A chromium interstitial (Cr_i) in α-quartz SiO2 was studied in DD-RSH-CAM (remark: a lower state may be missing; this method missed its lab check on levels), where its zero-phonon line energy E_ZPL for capture of a hole by the defect with charge +1 equals 6.29 eV, its relaxation energy E_rel (hole capture, initial charge +1) equals 1.39 eV, its average phonon energy for hole capture in charge state +1 equals 80 meV, its lower bound to the Huang-Rhys S factor for hole capture at a centre in charge state +1 equals 17.3, its classical barrier for nonradiative hole capture in charge state +1 equals 4.34 eV and its emission peak energy for radiative hole capture in charge state +1 equals 4.91 eV.

A cobalt interstitial (Co_i) in ZnSe was studied in DD-RSH-CAM (remark: a lower state may be missing; this method missed its lab check on levels), where its zero-phonon line energy E_ZPL for capture of a hole by the defect with charge +1 equals 1.66 eV, its relaxation energy E_rel (hole capture, initial charge +1) equals 0.58 eV, its emission peak energy for radiative hole capture in charge state +1 equals 1.08 eV and its photoluminescence linewidth at 300 K for recombination of a valence-band hole with the defect in charge state +1 equals 0.41 eV.

Within r2SCAN with HSE06 band edges, interstitial Ni in monoclinic HfO2 (P21/c) (remark: a lower state may be missing) is found to have a zero-phonon line for electron capture in charge state +2 of 2.98 eV, a lattice relaxation energy for electron capture by the +2 charge state of 1.16 eV, an average phonon energy for electron capture in charge state +2 of 70 meV, a lower bound on the electron–phonon coupling strength (Huang–Rhys S) for electron capture at defect charge +2 of 16.6, a classical CC-diagram barrier to nonradiative electron trapping by a defect of charge +2 of 0.71 eV and a spectral width of the emission at T = 300 K (e⁻ capture, initial q = +2) of 0.72 eV.

Within HSE, a nitrogen interstitial (N_i) in 3R-MoS2 (R3m, No. 160) (remark: a lower state may be missing; this method missed its lab check on levels) is found to have a zero-phonon line for electron capture in charge state 0 of 0.72 eV, a lattice relaxation energy for electron capture by the 0 charge state of 0.06 eV, a peak photon energy emitted if electron capture by the 0 charge state is radiative of 0.66 eV and a spectral width of the emission at T = 300 K (e⁻ capture, initial q = 0) of 0.13 eV.

Within r2SCAN+rVV10 with HSE06 band edges, silicon at the tellurium position (Si_Te) in 2H-MoTe2 (remark: a lower state may be missing) is found to have a zero-phonon line energy E_ZPL for capture of a hole by the defect with charge -1 of 1.00 eV, a relaxation energy E_rel (hole capture, initial charge -1) of 0.36 eV, an average phonon energy for hole capture in charge state -1 of 21 meV, a lower bound to the Huang-Rhys S factor for hole capture at a centre in charge state -1 of 17.0, a classical barrier for nonradiative hole capture in charge state -1 of 0.28 eV and a photoluminescence linewidth at 300 K for recombination of a valence-band hole with the defect in charge state -1 of 0.33 eV.

Within r2SCAN with HSE06 band edges, Rh on Ga's site in beta-Ga2O3 (C2/m) (on the 4i site with 6 O neighbours at a mean 2.00 Å) is found to have a zero-phonon line for electron capture in charge state +1 of 2.38 eV, a lattice relaxation energy for electron capture by the +1 charge state of 0.71 eV, an average phonon energy for electron capture in charge state +1 of 79 meV, a lower bound on the electron–phonon coupling strength (Huang–Rhys S) for electron capture at defect charge +1 of 9.0, a classical CC-diagram barrier to nonradiative electron trapping by a defect of charge +1 of 1.00 eV and a spectral width of the emission at T = 300 K (e⁻ capture, initial q = +1) of 0.58 eV.

Within DD-RSH-CAM, selenium at the oxygen position (Se_O) in Si2ON2 (Cmc2_1, No. 36) is found to have a zero-phonon line for electron capture in charge state +1 of 6.51 eV, a lattice relaxation energy for electron capture by the +1 charge state of 1.06 eV, an average phonon energy for electron capture in charge state +1 of 68 meV, a classical CC-diagram barrier to nonradiative electron trapping by a defect of charge +1 of 6.97 eV, a peak photon energy emitted if electron capture by the +1 charge state is radiative of 5.45 eV and a spectral width of the emission at T = 300 K (e⁻ capture, initial q = +1) of 0.68 eV.

Er on In's site in InAl7N8 (Cm) (an ordered alloy) was studied in HSE, where its zero-phonon line for electron capture in charge state +1 equals 4.31 eV, its lattice relaxation energy for electron capture by the +1 charge state equals 0.72 eV, its average phonon energy for electron capture in charge state +1 equals 70 meV, its lower bound on the electron–phonon coupling strength (Huang–Rhys S) for electron capture at defect charge +1 equals 10.4, its classical CC-diagram barrier to nonradiative electron trapping by a defect of charge +1 equals 4.46 eV and its peak photon energy emitted if electron capture by the +1 charge state is radiative equals 3.59 eV.

Lanthanum at the silicon position (La_Si) in zinc-blende GeSi was studied in DD-RSH-CAM (remark: not converged with the cell's size; a charge may not be stable; this method missed its lab check on levels), where its zero-phonon line energy E_ZPL for capture of a hole by the defect with charge -1 equals 0.51 eV.

A lithium interstitial (Li_i) in Dy2O3 (Ia-3, No. 206) was studied in HSE (remark: a lower state may be missing; the carriers may be the host's own; this method missed its lab check on levels), where its zero-phonon line energy E_ZPL for capture of a hole by the defect with charge 0 equals 5.00 eV, its relaxation energy E_rel (hole capture, initial charge 0) equals 1.18 eV, its average phonon energy for hole capture in charge state 0 equals 47 meV, its lower bound to the Huang-Rhys S factor for hole capture at a centre in charge state 0 equals 25.1, its classical barrier for nonradiative hole capture in charge state 0 equals 3.07 eV and its emission peak energy for radiative hole capture in charge state 0 equals 3.81 eV.

Within HSE, W on Nb's site in B-Nb2O5 (C2/c) (remark: a lower state may be missing) is found to have a zero-phonon line energy E_ZPL for capture of a hole by the defect with charge 0 of 3.62 eV, a relaxation energy E_rel (hole capture, initial charge 0) of 0.90 eV, an average phonon energy for hole capture in charge state 0 of 89 meV, a lower bound to the Huang-Rhys S factor for hole capture at a centre in charge state 0 of 10.0, a classical barrier for nonradiative hole capture in charge state 0 of 2.07 eV and an emission peak energy for radiative hole capture in charge state 0 of 2.73 eV.

Cl on O's site in tetragonal BaTiO3 (P4mm) (on the 1b site with 2 Ti neighbours at a mean 2.05 Å) was studied in HSE (remark: the perfect host is probably unstable at 0 K; this method missed its lab check on levels), where its zero-phonon line energy E_ZPL for capture of a hole by the defect with charge 0 equals 3.18 eV, its relaxation energy E_rel (hole capture, initial charge 0) equals 0.77 eV, its average phonon energy for hole capture in charge state 0 equals 79 meV, its lower bound to the Huang-Rhys S factor for hole capture at a centre in charge state 0 equals 9.8, its classical barrier for nonradiative hole capture in charge state 0 equals 1.89 eV and its emission peak energy for radiative hole capture in charge state 0 equals 2.41 eV.

Within HSE, magnesium at the aluminum position (Mg_Al) in AlN (remark: not checked against measurements) is found to have a zero-phonon line for electron capture in charge state 0 of 4.92 eV, a lattice relaxation energy for electron capture by the 0 charge state of 0.70 eV, an average phonon energy for electron capture in charge state 0 of 76 meV, a lower bound on the electron–phonon coupling strength (Huang–Rhys S) for electron capture at defect charge 0 of 9.2, a classical CC-diagram barrier to nonradiative electron trapping by a defect of charge 0 of 6.42 eV and a peak photon energy emitted if electron capture by the 0 charge state is radiative of 4.23 eV.

Calcium at the titanium position (Ca_Ti) in rutile (TiO2) was studied in DD-RSH-CAM, where its zero-phonon line for electron capture in charge state -1 equals 3.19 eV, its lattice relaxation energy for electron capture by the -1 charge state equals 1.56 eV, its average phonon energy for electron capture in charge state -1 equals 60 meV, its lower bound on the electron–phonon coupling strength (Huang–Rhys S) for electron capture at defect charge -1 equals 26.0, its classical CC-diagram barrier to nonradiative electron trapping by a defect of charge -1 equals 0.43 eV and its peak photon energy emitted if electron capture by the -1 charge state is radiative equals 1.63 eV.

Within DD-RSH-CAM, indium at the aluminum position (In_Al) in Al7BN8 (Cm, No. 8) (alloy with ordered site occupancy, 4b crystallographic site with 4 adjacent nitrogen atoms, 1.90 Å away on average) is found to have a zero-phonon line for electron capture in charge state +3 of 5.17 eV, a lattice relaxation energy for electron capture by the +3 charge state of 1.10 eV, an average phonon energy for electron capture in charge state +3 of 88 meV, a lower bound on the electron–phonon coupling strength (Huang–Rhys S) for electron capture at defect charge +3 of 12.5, a classical CC-diagram barrier to nonradiative electron trapping by a defect of charge +3 of 3.77 eV and a peak photon energy emitted if electron capture by the +3 charge state is radiative of 4.07 eV.

Tungsten at the aluminum position (W_Al) in B3 AlP was studied in HSE, where its zero-phonon line energy E_ZPL for capture of a hole by the defect with charge 0 equals 1.64 eV, its relaxation energy E_rel (hole capture, initial charge 0) equals 0.23 eV, its average phonon energy for hole capture in charge state 0 equals 43 meV, its lower bound to the Huang-Rhys S factor for hole capture at a centre in charge state 0 equals 5.3, its classical barrier for nonradiative hole capture in charge state 0 equals 2.20 eV and its emission peak energy for radiative hole capture in charge state 0 equals 1.41 eV.

Gadolinium at the tin position (Gd_Sn) in rutile SnO2 was studied in HSE (remark: a lower state may be missing; not checked against measurements), where its zero-phonon line for electron capture in charge state 0 equals 2.34 eV, its lattice relaxation energy for electron capture by the 0 charge state equals 1.23 eV, its average phonon energy for electron capture in charge state 0 equals 47 meV, its lower bound on the electron–phonon coupling strength (Huang–Rhys S) for electron capture at defect charge 0 equals 26.4, its classical CC-diagram barrier to nonradiative electron trapping by a defect of charge 0 equals 0.25 eV and its peak photon energy emitted if electron capture by the 0 charge state is radiative equals 1.11 eV.

Within HSE, a nitrogen interstitial (N_i) in alpha-AlF3 (remark: a lower state may be missing; this method missed its lab check on levels) is found to have a zero-phonon line energy E_ZPL for capture of a hole by the defect with charge -1 of 7.01 eV, a relaxation energy E_rel (hole capture, initial charge -1) of 1.83 eV, an average phonon energy for hole capture in charge state -1 of 93 meV, a lower bound to the Huang-Rhys S factor for hole capture at a centre in charge state -1 of 19.7, a classical barrier for nonradiative hole capture in charge state -1 of 3.66 eV and an emission peak energy for radiative hole capture in charge state -1 of 5.18 eV.

A substitutional iron atom (Fe_Si) in Si was studied in DD-RSH-CAM (remark: this method missed its lab check on levels), where its zero-phonon line energy E_ZPL for capture of a hole by the defect with charge -1 equals 0.67 eV, its relaxation energy E_rel (hole capture, initial charge -1) equals 0.10 eV, its average phonon energy for hole capture in charge state -1 equals 46 meV, its lower bound to the Huang-Rhys S factor for hole capture at a centre in charge state -1 equals 2.2, its classical barrier for nonradiative hole capture in charge state -1 equals 0.80 eV and its emission peak energy for radiative hole capture in charge state -1 equals 0.57 eV.

Se on O's site in bixbyite In2O3 (Ia-3) was studied in r2SCAN with HSE06 band edges, where its zero-phonon line energy E_ZPL for capture of a hole by the defect with charge 0 equals 1.49 eV, its relaxation energy E_rel (hole capture, initial charge 0) equals 0.70 eV, its average phonon energy for hole capture in charge state 0 equals 37 meV, its lower bound to the Huang-Rhys S factor for hole capture at a centre in charge state 0 equals 18.7, its classical barrier for nonradiative hole capture in charge state 0 equals 0.23 eV and its photoluminescence linewidth at 300 K for recombination of a valence-band hole with the defect in charge state 0 equals 0.48 eV.

Within DD-RSH-CAM, ruthenium at the indium position (Ru_In) in In3AlAs4 (P-43m, No. 215) (alloy with ordered site occupancies) (remark: a lower state may be missing) is found to have a zero-phonon line energy E_ZPL for capture of a hole by the defect with charge 0 of 0.54 eV, a relaxation energy E_rel (hole capture, initial charge 0) of 0.25 eV, an average phonon energy for hole capture in charge state 0 of 23 meV, a lower bound to the Huang-Rhys S factor for hole capture at a centre in charge state 0 of 10.8, a classical barrier for nonradiative hole capture in charge state 0 of 0.08 eV and an emission peak energy for radiative hole capture in charge state 0 of 0.29 eV.

Chromium at the zirconium position (Cr_Zr) in HfZrO4 (P2_1, No. 4) (alloy with ordered site occupancies) was studied in r2SCAN with HSE06 band edges (remark: this method missed its lab check on levels), where its zero-phonon line for electron capture in charge state 0 equals 3.67 eV, its lattice relaxation energy for electron capture by the 0 charge state equals 1.22 eV, its average phonon energy for electron capture in charge state 0 equals 71 meV, its lower bound on the electron–phonon coupling strength (Huang–Rhys S) for electron capture at defect charge 0 equals 17.2, its classical CC-diagram barrier to nonradiative electron trapping by a defect of charge 0 equals 1.24 eV and its spectral width of the emission at T = 300 K (e⁻ capture, initial q = 0) equals 0.74 eV.

Antimony at the tungsten position (Sb_W) in WO3 (P2_1/c, No. 14) was studied in DD-RSH-CAM (remark: this method missed its lab check on levels), where its zero-phonon line for electron capture in charge state 0 equals 2.08 eV, its lattice relaxation energy for electron capture by the 0 charge state equals 1.65 eV, its average phonon energy for electron capture in charge state 0 equals 56 meV, its lower bound on the electron–phonon coupling strength (Huang–Rhys S) for electron capture at defect charge 0 equals 29.3 and its classical CC-diagram barrier to nonradiative electron trapping by a defect of charge 0 equals 0.03 eV.

Within HSE, a nickel interstitial (Ni_i) in GaAs (remark: a lower state may be missing; this method missed its lab check on levels) is found to have a zero-phonon line for electron capture in charge state +1 of 0.74 eV, a lattice relaxation energy for electron capture by the +1 charge state of 0.19 eV, an average phonon energy for electron capture in charge state +1 of 24 meV, a lower bound on the electron–phonon coupling strength (Huang–Rhys S) for electron capture at defect charge +1 of 7.8, a classical CC-diagram barrier to nonradiative electron trapping by a defect of charge +1 of 0.40 eV and a peak photon energy emitted if electron capture by the +1 charge state is radiative of 0.55 eV.

Within r2SCAN+rVV10 with HSE06 band edges, interstitial P in 1T-HfS2 (P-3m1) (remark: a lower state may be missing) is found to have a zero-phonon line energy E_ZPL for capture of a hole by the defect with charge -1 of 1.03 eV, a relaxation energy E_rel (hole capture, initial charge -1) of 0.44 eV, an average phonon energy for hole capture in charge state -1 of 29 meV, a lower bound to the Huang-Rhys S factor for hole capture at a centre in charge state -1 of 15.0, a classical barrier for nonradiative hole capture in charge state -1 of 0.20 eV and a photoluminescence linewidth at 300 K for recombination of a valence-band hole with the defect in charge state -1 of 0.37 eV.

Within r2SCAN+rVV10 with HSE06 band edges, a carbon interstitial (C_i) in monoclinic As2Te3 (remark: a charge may not be stable; a lower state may be missing; this method missed its lab check on levels) is found to have a zero-phonon line for electron capture in charge state +2 of 0.47 eV.

Interstitial Zn in MgO (Fm-3m) was studied in r2SCAN with HSE06 band edges (remark: a lower state may be missing), where its zero-phonon line energy E_ZPL for capture of a hole by the defect with charge +1 equals 4.99 eV, its relaxation energy E_rel (hole capture, initial charge +1) equals 1.79 eV, its average phonon energy for hole capture in charge state +1 equals 56 meV, its classical barrier for nonradiative hole capture in charge state +1 equals 1.43 eV and its photoluminescence linewidth at 300 K for recombination of a valence-band hole with the defect in charge state +1 equals 0.84 eV.

Zirconium at the germanium position (Zr_Ge) in α-GeTe was studied in HSE (remark: not converged with the cell's size; a less sure level; a charge may not be stable; this method missed its lab check on levels), where its zero-phonon line energy E_ZPL for capture of a hole by the defect with charge +1 equals 0.44 eV, its relaxation energy E_rel (hole capture, initial charge +1) equals 0.17 eV, its emission peak energy for radiative hole capture in charge state +1 equals 0.27 eV and its photoluminescence linewidth at 300 K for recombination of a valence-band hole with the defect in charge state +1 equals 0.22 eV.

Indium at the yttrium position (In_Y) in Y3Al5O12 garnet was studied in DD-RSH-CAM (remark: a charge may not be stable), where its zero-phonon line for electron capture in charge state +1 equals 6.33 eV, its lattice relaxation energy for electron capture by the +1 charge state equals 1.65 eV, its average phonon energy for electron capture in charge state +1 equals 68 meV, its lower bound on the electron–phonon coupling strength (Huang–Rhys S) for electron capture at defect charge +1 equals 24.5, its classical CC-diagram barrier to nonradiative electron trapping by a defect of charge +1 equals 3.31 eV and its peak photon energy emitted if electron capture by the +1 charge state is radiative equals 4.68 eV.

Within DD-RSH-CAM, titanium at the zirconium position (Ti_Zr) in ferroelectric orthorhombic ZrO2 (remark: this method missed its lab check on levels) is found to have a zero-phonon line energy E_ZPL for capture of a hole by the defect with charge -1 of 4.14 eV, a relaxation energy E_rel (hole capture, initial charge -1) of 1.29 eV, an average phonon energy for hole capture in charge state -1 of 69 meV, a lower bound to the Huang-Rhys S factor for hole capture at a centre in charge state -1 of 18.8, a classical barrier for nonradiative hole capture in charge state -1 of 1.57 eV and an emission peak energy for radiative hole capture in charge state -1 of 2.85 eV.

Within r2SCAN+rVV10 with HSE06 band edges, an iron interstitial (Fe_i) in wurtzite CdS (P6_3mc, No. 186) (remark: a lower state may be missing) is found to have a zero-phonon line energy E_ZPL for capture of a hole by the defect with charge +1 of 1.32 eV, a relaxation energy E_rel (hole capture, initial charge +1) of 0.59 eV, an average phonon energy for hole capture in charge state +1 of 25 meV, a lower bound to the Huang-Rhys S factor for hole capture at a centre in charge state +1 of 23.3, a classical barrier for nonradiative hole capture in charge state +1 of 0.23 eV and a photoluminescence linewidth at 300 K for recombination of a valence-band hole with the defect in charge state +1 of 0.43 eV.

Within r2SCAN with HSE06 band edges, iridium at the gallium position (Ir_Ga) in ZnInGaO4 (R3m, No. 160) is found to have a zero-phonon line for electron capture in charge state +2 of 1.95 eV, a lattice relaxation energy for electron capture by the +2 charge state of 0.61 eV, an average phonon energy for electron capture in charge state +2 of 67 meV, a lower bound on the electron–phonon coupling strength (Huang–Rhys S) for electron capture at defect charge +2 of 9.1, a classical CC-diagram barrier to nonradiative electron trapping by a defect of charge +2 of 0.73 eV and a spectral width of the emission at T = 300 K (e⁻ capture, initial q = +2) of 0.52 eV.